CaZn2Al4 [Cmmm]
functional: DFT (r2SCAN)
work of adhesion to Cu(001) by r2SCAN: 2.24 J/m²
energy of the interface with Cu(001) by r2SCAN: 0.44 J/m²
wetting ratio with Cu(001) by r2SCAN: 0.641

Sc5Si3 [P6_3/mcm], partner: Cu(001), face: (1 0 0)
functional: DFT (r2SCAN)
work of adhesion to Cu(001) by r2SCAN: 2.51 J/m²
wetting ratio with Cu(001) by r2SCAN: 0.719